Relaxed structures from a DFT study of interstitial Cu at the Sb core of the 90° Shockley partial in GaSb (F-43m)

They can include metastable forms and reference structures, such as a clean host or a free molecule. Learned potentials proposed many of the starting structures, and made any amorphous part.

The defect in the dipole's cell (CuGa288Sb288, net moment 1 μB), relaxed in r2SCAN:
577
Lattice="21.2393 -21.3152 0.0118 23.7565 21.3152 -0.032 0 0 17.3492" pbc="T T T"
Sb 22.13 -18.212 0.016
Ga 24.604 -17.314 0.015
Sb 24.49 -14.659 0.01
Sb 16.991 -14.625 0.009
Ga 19.501 -13.741 0.016
Ga 26.955 -13.729 0.002
Sb 11.882 -11.091 0.022
Sb 19.451 -11.081 0.01
Sb 26.911 -11.091 -0.002
Ga 21.96 -10.203 0.006
Sb 21.982 -7.544 0.006
Ga 24.489 -6.657 -0.001
Ga 31.887 -6.75 0.007
Ga 9.303 -6.622 0.02
Ga 16.984 -6.644 0.001
Sb 31.898 -4.115 -0.007
Sb 9.214 -3.958 0.022
Sb 24.601 -3.996 -0.004
Sb 39.162 -4.026 0.026
Ga 4.152 -3.107 0.022
Ga 19.653 -3.106 -0.002
Sb 20.008 -0.458 -0.001
Sb 41.349 -0.462 -0.01
Ga 1.25 0.446 0.038
Sb 22.854 3.106 -0.005
Sb 15.52 3.235 -0.001
Ga 33.101 3.874 0.035
Ga 25.381 4.008 -0.007
Ga 17.996 4.059 0
Sb 33.104 6.578 0.028
Sb 18.066 6.692 0.003
Sb 25.5 6.665 -0.003
Ga 28.023 7.542 0.001
Ga 20.548 7.574 -0.004
Sb 20.57 10.222 0.003
Sb 28.063 10.206 0
Ga 15.607 11.055 0.022
Ga 23.06 11.109 -0.007
Ga 30.581 11.091 0.013
Sb 23.023 13.764 -0.008
Sb 30.556 13.761 -0.001
Ga 18.028 14.631 0.01
Ga 25.515 14.653 -0.008
Sb 25.413 17.31 -0.014
Ga 20.385 18.192 0
Ga 34.375 -3.309 0.121
Sb 3.788 -0.451 0.103
Ga 8.606 0.427 0.08
Sb 15.573 13.693 0.061
Ga 14.949 0.676 0.341
Sb 34.808 -0.749 0.51
Ga 12.662 0.663 1.341
Sb 13.228 -3.861 2.005
Sb 37.446 -0.505 2.015
Sb 11.882 3.154 2.024
Sb 30.627 -11.102 2.141
Ga 13.173 -6.549 2.097
Ga 15.856 -3.045 2.142
Sb 31.021 -0.542 2.111
Sb 23.723 -0.443 2.148
Ga 26.275 0.456 2.089
Ga 42.547 0.458 2.149
Sb 26.639 3.102 2.148
Ga 37.149 4.028 2.133
Ga 7.038 4.051 2.123
Ga 14.291 4.149 2.132
Ga 9.421 7.587 2.096
Sb 18.409 -18.205 2.167
Ga 20.895 -17.295 2.188
Sb 20.76 -14.643 2.181
Sb 28.194 -14.626 2.153
Ga 15.698 -13.771 2.185
Ga 23.252 -13.759 2.177
Sb 15.662 -11.09 2.175
Sb 23.2 -11.105 2.172
Ga 33.127 -10.288 2.157
Ga 10.62 -10.163 2.196
Ga 18.188 -10.199 2.183
Ga 25.688 -10.211 2.171
Sb 33.108 -7.664 2.16
Sb 25.702 -7.561 2.168
Sb 10.634 -7.466 2.183
Sb 18.214 -7.528 2.188
Ga 20.742 -6.655 2.177
Ga 28.194 -6.691 2.157
Sb 5.459 -3.972 2.2
Sb 20.862 -3.992 2.182
Sb 28.273 -4.038 2.157
Ga 30.765 -3.194 2.172
Ga 37.925 -3.168 2.215
Ga 23.388 -3.092 2.164
Ga 7.965 -3.023 2.235
Sb 16.412 -0.43 2.242
Ga 18.902 0.449 2.199
Sb 4.603 3.097 2.174
Sb 19.149 3.105 2.17
Ga 21.644 4.006 2.166
Ga 29.213 3.958 2.157
Sb 29.298 6.634 2.16
Sb 21.761 6.662 2.165
Sb 36.895 6.662 2.17
Sb 14.354 6.758 2.166
Ga 31.843 7.495 2.204
Ga 16.847 7.566 2.172
Ga 24.261 7.563 2.165
Sb 16.853 10.199 2.184
Sb 24.303 10.221 2.166
Sb 31.869 10.191 2.179
Ga 19.325 11.102 2.17
Ga 26.809 11.113 2.166
Sb 19.284 13.752 2.17
Sb 26.788 13.776 2.164
Ga 21.764 14.636 2.162
Ga 29.296 14.678 2.17
Sb 21.657 17.285 2.151
Ga 24.127 18.19 2.153
Sb 23.804 20.85 2.16
Ga 35.577 -6.79 2.263
Sb 35.508 -4.157 2.335
Ga 5.095 0.454 2.256
Sb 34.276 2.908 2.292
Sb 7.685 -0.36 2.418
Ga 33.476 0.352 2.511
Cu 36.574 1.789 2.84
Sb 12.671 -0.381 3.871
Ga 12.079 -2.975 4.228
Ga 38.847 0.41 4.208
Ga 10.678 4.106 4.223
Sb 10.66 6.735 4.249
Sb 24.488 -14.66 4.346
Ga 26.965 -13.771 4.337
Sb 19.45 -11.1 4.346
Sb 26.907 -11.126 4.335
Ga 29.388 -10.258 4.317
Ga 14.396 -10.157 4.336
Ga 21.959 -10.217 4.342
Sb 21.985 -7.558 4.339
Sb 29.375 -7.627 4.325
Sb 14.41 -7.464 4.306
Ga 31.875 -6.855 4.328
Ga 24.485 -6.66 4.335
Sb 31.865 -4.241 4.323
Sb 24.597 -4.004 4.33
Ga 19.617 -3.083 4.347
Ga 27.1 -3.114 4.324
Sb 27.364 -0.46 4.305
Sb 41.393 -0.471 4.322
Ga 29.852 0.431 4.251
Ga 1.264 0.454 4.34
Sb 15.439 3.1 4.275
Sb 22.868 3.108 4.33
Sb 8.212 3.225 4.326
Ga 17.924 3.987 4.332
Ga 25.395 4.006 4.319
Ga 40.914 4.002 4.308
Sb 18.036 6.641 4.337
Sb 25.515 6.67 4.325
Ga 20.522 7.54 4.331
Ga 13.132 7.602 4.333
Ga 28.039 7.558 4.324
Sb 13.122 10.224 4.337
Sb 20.557 10.194 4.331
Sb 28.088 10.231 4.328
Ga 23.045 11.094 4.334
Ga 30.611 11.139 4.337
Sb 23.011 13.749 4.333
Sb 30.621 13.828 4.331
Ga 18.048 14.634 4.34
Ga 25.502 14.639 4.331
Sb 25.389 17.294 4.326
Ga 20.438 18.19 4.326
Sb 22.138 -18.208 4.358
Ga 24.613 -17.308 4.356
Sb 16.983 -14.654 4.354
Ga 19.496 -13.762 4.35
Sb 11.88 -11.1 4.36
Ga 16.957 -6.606 4.355
Ga 9.387 -6.5 4.361
Sb 39.212 -4.023 4.359
Sb 17.043 -3.934 4.363
Sb 9.414 -3.791 4.363
Ga 4.118 -3.121 4.357
Sb 3.771 -0.461 4.358
Sb 19.984 -0.437 4.42
Ga 15.155 0.429 4.391
Ga 22.532 0.457 4.355
Sb 30.434 3.046 4.353
Sb 38.365 3.089 4.398
Sb 33.093 6.562 4.397
Ga 35.612 7.519 4.373
Ga 15.62 11.048 4.358
Sb 15.601 13.678 4.391
Ga 34.273 -3.293 4.524
Ga 33.067 3.855 4.467
Ga 8.797 0.659 4.693
Sb 33.815 -0.698 5.003
Ga 11.078 0.649 5.696
Sb 31.169 -0.674 6.25
Sb 37.714 -0.48 6.415
Sb 11.825 3.139 6.371
Ga 9.433 7.572 6.438
Sb 18.389 -18.208 6.538
Ga 20.881 -17.304 6.53
Sb 20.753 -14.649 6.525
Sb 28.194 -14.616 6.522
Ga 23.248 -13.766 6.518
Ga 15.713 -13.74 6.52
Sb 15.678 -11.071 6.498
Sb 23.194 -11.11 6.514
Sb 30.634 -11.106 6.483
Ga 33.12 -10.251 6.517
Ga 10.619 -10.164 6.529
Ga 18.2 -10.195 6.511
Ga 25.683 -10.22 6.501
Sb 25.695 -7.571 6.504
Sb 33.111 -7.626 6.522
Sb 10.632 -7.47 6.527
Sb 18.228 -7.534 6.505
Ga 20.751 -6.657 6.506
Ga 28.188 -6.711 6.496
Ga 13.168 -6.553 6.496
Sb 28.247 -4.068 6.498
Sb 5.431 -4.007 6.516
Sb 20.871 -3.999 6.501
Sb 13.215 -3.862 6.484
Ga 30.736 -3.269 6.47
Ga 7.925 -3.052 6.511
Ga 23.396 -3.099 6.5
Ga 37.967 -3.144 6.52
Sb 23.736 -0.451 6.514
Ga 26.239 0.477 6.49
Ga 42.588 0.462 6.49
Sb 4.603 3.11 6.516
Sb 19.125 3.094 6.504
Sb 26.614 3.119 6.499
Ga 14.309 4.004 6.461
Ga 21.635 3.993 6.495
Ga 29.168 3.999 6.49
Ga 7.049 4.064 6.523
Sb 14.333 6.654 6.48
Sb 21.755 6.654 6.5
Sb 29.28 6.663 6.502
Sb 36.954 6.672 6.522
Ga 16.817 7.531 6.505
Ga 24.259 7.547 6.495
Ga 31.819 7.531 6.533
Sb 16.842 10.173 6.524
Sb 24.299 10.207 6.5
Sb 31.861 10.215 6.512
Ga 19.321 11.075 6.499
Ga 26.805 11.093 6.498
Sb 19.292 13.724 6.495
Sb 26.776 13.754 6.497
Ga 21.766 14.637 6.506
Ga 29.281 14.649 6.494
Sb 21.666 17.291 6.504
Ga 24.139 18.198 6.502
Sb 23.87 20.865 6.506
Ga 35.598 -6.796 6.569
Sb 35.573 -4.166 6.623
Ga 15.808 -3.004 6.555
Sb 7.344 -0.436 6.616
Ga 4.865 0.449 6.567
Ga 18.672 0.453 6.58
Sb 34.524 3.047 6.634
Ga 37.026 4.01 6.558
Sb 16.071 -0.345 6.738
Ga 35.269 0.476 6.88
Sb 11.075 -0.413 8.205
Ga 30.12 0.443 8.519
Sb 14.444 -7.515 8.641
Ga 11.711 -3.005 8.555
Sb 27.535 -0.458 8.585
Sb 41.397 -0.466 8.649
Ga 38.906 0.428 8.569
Sb 30.469 3.085 8.629
Ga 10.692 4.085 8.558
Sb 10.651 6.711 8.606
Ga 13.135 7.554 8.645
Sb 22.137 -18.209 8.701
Ga 24.609 -17.309 8.694
Sb 24.497 -14.653 8.687
Sb 16.981 -14.635 8.693
Ga 19.492 -13.748 8.693
Ga 26.963 -13.719 8.678
Sb 11.879 -11.09 8.701
Sb 19.447 -11.087 8.687
Sb 26.923 -11.078 8.673
Ga 14.405 -10.192 8.672
Ga 21.956 -10.205 8.682
Ga 29.415 -10.211 8.651
Sb 29.426 -7.566 8.664
Sb 21.982 -7.546 8.681
Ga 24.489 -6.656 8.674
Ga 31.918 -6.705 8.683
Ga 9.301 -6.62 8.696
Ga 16.981 -6.645 8.676
Sb 31.964 -4.055 8.676
Sb 39.206 -4.092 8.662
Sb 9.212 -3.957 8.698
Sb 17.1 -3.984 8.669
Sb 24.602 -3.995 8.673
Ga 4.155 -3.11 8.704
Ga 19.649 -3.105 8.674
Ga 27.111 -3.099 8.661
Sb 20.005 -0.458 8.675
Ga 1.275 0.45 8.746
Ga 22.515 0.462 8.658
Sb 8.275 3.104 8.661
Sb 22.851 3.109 8.671
Sb 38.358 3.062 8.688
Sb 15.52 3.234 8.672
Ga 33.071 3.906 8.737
Ga 25.377 4.011 8.668
Ga 40.853 4.021 8.674
Ga 17.997 4.059 8.673
Sb 33.097 6.599 8.693
Sb 18.067 6.692 8.674
Sb 25.498 6.668 8.672
Ga 28.021 7.544 8.675
Ga 35.622 7.533 8.682
Ga 20.548 7.575 8.669
Sb 13.126 10.181 8.652
Sb 20.57 10.223 8.674
Sb 28.062 10.208 8.675
Ga 15.609 11.047 8.693
Ga 23.061 11.107 8.671
Ga 30.58 11.092 8.685
Sb 15.583 13.682 8.73
Sb 23.024 13.76 8.674
Sb 30.555 13.762 8.673
Ga 18.052 14.583 8.662
Ga 25.517 14.651 8.671
Sb 25.415 17.307 8.67
Ga 20.406 18.183 8.668
Ga 34.465 -3.264 8.835
Sb 3.804 -0.452 8.795
Ga 8.605 0.426 8.758
Ga 14.949 0.676 9.015
Sb 34.993 -0.683 9.316
Ga 12.662 0.662 10.015
Sb 37.61 -0.649 10.607
Sb 13.227 -3.86 10.679
Sb 11.882 3.152 10.698
Sb 28.195 -14.625 10.828
Sb 15.652 -11.105 10.849
Sb 23.203 -11.101 10.846
Sb 30.628 -11.102 10.815
Ga 33.127 -10.291 10.828
Ga 25.693 -10.204 10.844
Sb 33.112 -7.666 10.831
Sb 25.712 -7.553 10.84
Ga 28.206 -6.675 10.829
Ga 13.173 -6.548 10.771
Sb 28.296 -4.019 10.827
Ga 38 -3.262 10.849
Ga 30.791 -3.158 10.844
Ga 23.383 -3.092 10.837
Ga 15.855 -3.044 10.817
Sb 31.085 -0.499 10.768
Sb 23.722 -0.442 10.822
Ga 26.274 0.459 10.762
Ga 42.517 0.467 10.839
Sb 19.148 3.107 10.845
Sb 26.634 3.105 10.823
Ga 36.934 3.86 10.841
Ga 21.643 4.01 10.843
Ga 29.206 3.961 10.831
Ga 7.041 4.052 10.798
Ga 14.291 4.147 10.806
Sb 29.295 6.636 10.835
Sb 36.886 6.57 10.834
Sb 21.759 6.667 10.842
Sb 14.355 6.756 10.84
Ga 9.422 7.587 10.769
Ga 16.848 7.562 10.845
Ga 24.26 7.563 10.842
Sb 24.302 10.221 10.845
Ga 19.328 11.096 10.847
Ga 26.808 11.112 10.843
Sb 26.787 13.774 10.844
Ga 21.761 14.637 10.842
Ga 29.297 14.675 10.848
Sb 21.65 17.289 10.837
Ga 24.121 18.192 10.834
Sb 23.781 20.851 10.848
Sb 18.397 -18.195 10.859
Ga 20.887 -17.294 10.864
Sb 20.759 -14.642 10.856
Ga 15.659 -13.792 10.859
Ga 23.252 -13.756 10.851
Ga 10.619 -10.157 10.871
Ga 18.177 -10.206 10.857
Sb 10.633 -7.462 10.859
Sb 18.21 -7.534 10.862
Ga 35.587 -6.82 10.937
Ga 20.737 -6.657 10.851
Sb 5.459 -3.975 10.881
Sb 20.858 -3.993 10.856
Ga 7.965 -3.024 10.913
Sb 16.411 -0.429 10.917
Ga 5.103 0.454 10.944
Ga 18.9 0.451 10.875
Sb 4.607 3.096 10.851
Ga 31.838 7.505 10.874
Sb 16.855 10.193 10.857
Sb 31.868 10.198 10.852
Sb 19.285 13.743 10.85
Sb 35.559 -4.191 11.022
Sb 34.287 3.002 10.95
Sb 7.689 -0.361 11.1
Ga 33.538 0.432 11.215
Sb 12.672 -0.381 12.546
Ga 12.08 -2.975 12.903
Sb 41.226 -0.463 12.943
Ga 29.876 0.431 12.912
Ga 38.648 0.446 12.906
Ga 10.679 4.104 12.897
Sb 10.66 6.731 12.923
Sb 22.141 -18.207 13.028
Ga 24.615 -17.307 13.029
Sb 16.976 -14.65 13.019
Sb 24.487 -14.659 13.02
Ga 19.489 -13.76 13.021
Ga 26.964 -13.77 13.011
Sb 11.882 -11.103 13.03
Sb 19.449 -11.1 13.018
Sb 26.907 -11.125 13.008
Ga 29.388 -10.258 12.99
Ga 14.394 -10.155 13.005
Ga 21.957 -10.216 13.014
Sb 21.985 -7.557 13.011
Sb 29.375 -7.626 12.997
Sb 14.41 -7.463 12.979
Ga 31.875 -6.857 12.997
Ga 24.486 -6.658 13.005
Ga 16.956 -6.605 13.028
Ga 9.387 -6.5 13.037
Sb 31.871 -4.242 12.987
Sb 24.598 -4.002 12.998
Sb 17.043 -3.933 13.037
Sb 9.415 -3.791 13.039
Ga 4.114 -3.121 13.035
Ga 19.616 -3.082 13.021
Ga 27.1 -3.109 12.989
Sb 3.759 -0.462 13.037
Sb 27.381 -0.456 12.97
Ga 1.246 0.452 13.022
Ga 22.532 0.458 13.029
Sb 15.439 3.101 12.951
Sb 22.868 3.109 13.006
Sb 30.435 3.052 13.025
Sb 38.327 3.095 12.989
Sb 8.213 3.223 13.001
Ga 17.924 3.988 13.008
Ga 25.396 4.005 12.997
Ga 40.85 4.006 12.981
Sb 18.036 6.642 13.014
Sb 25.516 6.669 13.002
Ga 20.52 7.545 13.012
Ga 35.627 7.514 13.007
Ga 13.131 7.597 13.007
Ga 28.04 7.556 13.001
Sb 13.119 10.218 13.009
Sb 20.552 10.201 13.017
Sb 28.089 10.229 13.005
Ga 15.619 11.029 13.033
Ga 23.042 11.096 13.013
Ga 30.612 11.136 13.015
Sb 23.005 13.752 13.014
Sb 30.623 13.825 13.009
Ga 18.045 14.61 13.028
Ga 25.497 14.64 13.008
Sb 25.383 17.296 13.006
Ga 20.4 18.2 13
Sb 39.2 -4.057 13.054
Sb 19.984 -0.436 13.095
Ga 15.155 0.429 13.066
Ga 33.052 3.899 13.119
Sb 33.092 6.592 13.072
Sb 15.601 13.654 13.069
Ga 34.284 -3.304 13.18
Ga 8.802 0.658 13.371
Sb 33.791 -0.707 13.645
Ga 11.082 0.651 14.373
Sb 31.165 -0.686 14.926
Sb 11.826 3.14 15.047
Ga 30.723 -3.283 15.132
Sb 37.638 -0.48 15.143
Ga 42.475 0.449 15.132
Ga 14.309 4.006 15.136
Ga 9.431 7.568 15.112
Sb 18.383 -18.205 15.178
Ga 20.878 -17.308 15.192
Sb 20.747 -14.652 15.194
Sb 28.191 -14.618 15.195
Ga 23.243 -13.769 15.191
Ga 15.713 -13.736 15.185
Sb 15.678 -11.068 15.169
Sb 23.191 -11.113 15.186
Sb 30.629 -11.112 15.156
Ga 33.116 -10.259 15.188
Ga 10.621 -10.167 15.197
Ga 18.2 -10.193 15.183
Ga 25.68 -10.223 15.174
Sb 25.69 -7.574 15.176
Sb 33.101 -7.636 15.194
Sb 10.634 -7.472 15.201
Sb 18.229 -7.532 15.177
Ga 35.589 -6.812 15.237
Ga 20.753 -6.656 15.179
Ga 28.182 -6.716 15.167
Ga 13.169 -6.553 15.169
Sb 28.235 -4.072 15.163
Sb 5.433 -4.008 15.189
Sb 20.873 -3.999 15.173
Sb 13.217 -3.862 15.159
Ga 7.926 -3.052 15.185
Ga 23.398 -3.099 15.171
Ga 37.934 -3.143 15.199
Ga 15.809 -3.004 15.23
Sb 23.743 -0.451 15.183
Ga 4.867 0.448 15.236
Ga 26.249 0.474 15.157
Sb 4.603 3.109 15.188
Sb 19.125 3.094 15.18
Sb 26.621 3.116 15.176
Ga 21.635 3.992 15.171
Ga 29.176 3.995 15.169
Ga 37.043 4.002 15.18
Ga 7.049 4.063 15.197
Sb 14.333 6.655 15.156
Sb 21.755 6.654 15.176
Sb 29.283 6.66 15.18
Sb 36.957 6.666 15.17
Ga 16.817 7.531 15.183
Ga 24.26 7.546 15.171
Ga 31.822 7.529 15.217
Sb 16.84 10.173 15.205
Sb 24.3 10.206 15.175
Sb 31.863 10.213 15.194
Ga 19.315 11.085 15.187
Ga 26.806 11.092 15.173
Sb 19.279 13.738 15.197
Sb 26.776 13.754 15.171
Ga 21.753 14.649 15.18
Ga 29.281 14.648 15.17
Sb 21.643 17.306 15.179
Ga 24.119 18.204 15.175
Sb 23.792 20.866 15.159
Sb 35.55 -4.188 15.292
Sb 7.344 -0.437 15.289
Ga 18.673 0.453 15.255
Sb 34.53 3.057 15.268
Sb 16.071 -0.345 15.414
Ga 35.174 0.473 15.538
Sb 11.077 -0.413 16.88
Ga 11.712 -3.006 17.229
Ga 30.119 0.433 17.197
Ga 10.691 4.086 17.233
Ga 14.409 -10.192 17.343
Ga 29.401 -10.232 17.324
Sb 29.399 -7.593 17.338
Sb 14.445 -7.515 17.316
Sb 17.103 -3.984 17.343
Ga 27.111 -3.103 17.334
Sb 27.533 -0.462 17.258
Ga 38.843 0.419 17.314
Ga 22.52 0.459 17.33
Sb 8.275 3.105 17.335
Sb 30.483 3.074 17.31
Sb 38.404 3.084 17.308
Ga 40.893 4.035 17.323
Sb 10.651 6.712 17.281
Ga 35.62 7.531 17.322
Ga 13.135 7.557 17.32
Sb 13.125 10.184 17.328
